r2SCAN+rVV10 gives the reaction Ru(EtCp)2 → C14H17Ru* + H* (by C-H scission, on the surface's metal atoms; Ru(EtCp)2 = bis(ethylcyclopentadienyl)ruthenium) at a full inhibitor layer of aniline (bound by aniline → C6H6N* + ½ H2; 3.9 per nm²), less one molecule per cell, on Mo(110), with half a layer of O in threefold hollows (2×1) (1.82 nm² cell) (remark: not checked against measurements) a transition-state energy relative to the separated reactants of 0.72 eV, an activation barrier from the adsorbed state of 1.53 eV, a ΔETS, inhibited minus uninhibited surface, each at its best site of 1.15 eV and an adsorbed-product state energy with respect to the isolated reactants of -0.10 eV. HSE06-D3(BJ)//r2SCAN+rVV10 gives the reaction O-H* + HfCp(NMe2)3 → O-Hf(C5H5)(NMe2)2* + HNMe2 (HfCp(NMe2)3 = (cyclopentadienyl)tris(dimethylamido)hafnium) at a full inhibitor layer of acetic acid (bound by AcOH + OH* → C2H3O2* + H2O; 6.7 per nm²), less one molecule per cell, on amorphous HfO2 with 6.7 OH/nm² (1.19 nm² periodic slab model) (remark: not checked against measurements; a surface atom is drawn up, over an unknown barrier; from a constrained structure, not a true saddle; one patch of a glass that a learned potential made; the inhibitors move aside, over an unknown barrier; the top may be a constrained point on the way into the layer) a transition-state energy relative to the separated reactants of 1.33 eV and a ΔETS, inhibited minus uninhibited surface, each at its best site of 3.08 eV. HSE06-D3(BJ)//r2SCAN+rVV10 predicts that the reaction O-H* + Ru(tmm)(CO)3 → O-Ru(CO)3(tmm·H)* (Ru(tmm)(CO)3 = tricarbonyl(trimethylenemethane)ruthenium) at a full inhibitor layer of benzoic acid (bound by PhCOOH + OH* → C7H5O2* + H2O; 3.4 per nm²) on amorphous SiO2 with 4.1 OH/nm² (1.45 nm² periodic slab model) (remark: not checked against measurements; from a constrained structure, not a true saddle; one patch of a glass that a learned potential made; other bonds change too; the slab has a lower form) has a transition-state energy relative to the separated reactants of 2.90 eV, an activation barrier from the adsorbed state of 3.46 eV and a ΔETS, inhibited minus uninhibited surface, each at its best site of 2.78 eV. rev-vdW-DF2//r2SCAN+rVV10 predicts that the reaction Zr(NMe2)4 → C8H23N4Zr* + H* (by C-H scission; Zr(NMe2)4 = tetrakis(dimethylamido)zirconium) at a full inhibitor layer of aniline (bound by aniline → C6H6N* + ½ H2; 2.7 per nm²) on W (110), bare (1.48 nm² periodic slab model) (remark: not checked against measurements; an unconfirmed saddle) has a transition-state energy relative to the separated reactants of 0.33 eV, an activation barrier from the adsorbed state of 1.18 eV and a ΔETS, inhibited minus uninhibited surface, each at its best site of 3.54 eV. r2SCAN+rVV10 gives the reaction Ru(tmm)(CO)3 → C7H5O3Ru* + H* (by C-H scission, and then H2O leaves to the gas; Ru(tmm)(CO)3 = tricarbonyl(trimethylenemethane)ruthenium) at a full inhibitor layer of butanethiol (bound by BuSH + OH* → C4H9S* + H2O; 5.7 per nm²), less one molecule per cell, on wurtzite-type CoO(0001) surface with a bridging OH coverage of 5.7 nm⁻² (model of the native oxide of Co) (1.40 nm² periodic slab model) (remark: not checked against measurements; from a constrained structure, not a true saddle; the highest top is that of the by-product's leaving; the true top may be higher) a transition-state energy relative to the separated reactants of 2.97 eV, an activation barrier from the adsorbed state of 3.47 eV and an energy of an earlier top, at which the bonds change (relative to the separated reactants) of 1.93 eV. optB88-vdW//r2SCAN+rVV10 predicts that the reaction HfCl4 → HfCl3* + Cl* at a full inhibitor layer of p-toluidine (bound by toluidine → C7H8N* + ½ H2; 4.0 per nm²) on Cu (111), bare (1.48 nm² periodic slab model) (remark: not checked against measurements; the inhibitors move aside, over an unknown barrier; the top may be a constrained point on the way into the layer) has a transition-state energy relative to the separated reactants of 0.67 eV and a ΔETS, inhibited minus uninhibited surface, each at its best site of 1.38 eV. r2SCAN+rVV10 gives the reaction [C8H17S]* + Ru(EtCp)2 → EtCp* + [C8H17S]Ru(EtCp) (Ru(EtCp)2 = bis(ethylcyclopentadienyl)ruthenium) at a full inhibitor layer of 1-octanethiol (bound by OctSH → C8H17S* + ½ H2; 5.7 per nm²) on Ru (0001), bare (1.57 nm² periodic slab model) (remark: not checked against measurements; an inhibitor lifts off the surface, over an unknown barrier; from a constrained structure, not a true saddle) a transition-state energy relative to the separated reactants of 7.63 eV and an activation barrier from the adsorbed state of 8.08 eV. optB88-vdW//r2SCAN+rVV10 gives the reaction SiMe2(nOct)(NMe2) → SiMe2(nOct)* + NMe2* (SiMe2(nOct)(NMe2) = (dimethylamino)dimethyl(octyl)silane) on clean (100) surface of TiN (1.78 nm² periodic slab model) (remark: r2SCAN+rVV10 missed its lab check on barriers) a transition-state energy relative to the separated reactants of -0.34 eV.